Calculated properties

Within r2SCAN, Sr3Au8Bi (R3m) is found to have a states at the Fermi level of 0.33 per eV per atom.
Ca2LaSbN (P4/mmm, #123) was studied in r2SCAN, where its states at the Fermi level equals 0.43 per eV per atom.
Within r2SCAN+rVV10, La3TiSb5 (P63/mcm, #193) is found to have a states at the Fermi level of 0.31 per eV per atom.
MnRhPd14 (Amm2, #38) was studied in r2SCAN, where its states at the Fermi level equals 1.06 per eV per atom.
Within r2SCAN+U, Ag7NiF12 (R-3, #148) is found to have a states at the Fermi level of 0.29 per eV per atom.
Within r2SCAN, Y3RhIn3Ge2 (P-62m, #189) is found to have a states at the Fermi level of 0.25 per eV per atom.
Y3FeGa3Ge2 (P-62m, #189) was studied in r2SCAN, where its states at the Fermi level equals 0.18 per eV per atom.
Within r2SCAN, La2Bi2O7 (Fd-3m) is found to have a states at the Fermi level of 0.49 per eV per atom.
Mn2As3 (C2/m) was studied in r2SCAN, where its states at the Fermi level equals 0.27 per eV per atom.
Within r2SCAN, Ca6Ga2NF (Fm-3m, #225) is found to have a states at the Fermi level of 0.66 per eV per atom.
Within r2SCAN, EuPt4In (F-43m, #216) is found to have a states at the Fermi level of 0.58 per eV per atom.
Y2ScZrP4 (P2/m, #10) was studied in r2SCAN, where its states at the Fermi level equals 0.20 per eV per atom.
Ta3MoCr8 (P3m1) was studied in r2SCAN, where its states at the Fermi level equals 1.00 per eV per atom.
CaHf3TiSe8 (R-3m) was studied in r2SCAN+rVV10, where its states at the Fermi level equals 0.22 per eV per atom.
Pd5CdP (P4/mmm, #123) was studied in r2SCAN, where its states at the Fermi level equals 0.30 per eV per atom.
TiFePdGa (F-43m, #216) was studied in r2SCAN, where its states at the Fermi level equals 0.43 per eV per atom.
SrAg9Zn2 (I41/amd) was studied in r2SCAN, where its states at the Fermi level equals 0.27 per eV per atom.
Within r2SCAN, Sc2CrAl3 (P63/mmc, #194) is found to have a states at the Fermi level of 0.31 per eV per atom.
Within r2SCAN, AgAu7Ga2Sb2 (I4/mmm, #139) is found to have a states at the Fermi level of 0.40 per eV per atom.
Within r2SCAN, Y3Ru2Si3 (Cmcm, #63) is found to have a states at the Fermi level of 0.38 per eV per atom.
Within r2SCAN, CaYIrPd (F-43m) is found to have a states at the Fermi level of 0.15 per eV per atom.
Pd2CrSe6 (C2/m, #12) was studied in r2SCAN+rVV10, where its states at the Fermi level equals 0.27 per eV per atom.
ScAgZn11 (C2/m, #12) was studied in r2SCAN, where its states at the Fermi level equals 0.25 per eV per atom.
CoNi6Al (P4/mmm, #123) was studied in r2SCAN, where its states at the Fermi level equals 0.68 per eV per atom.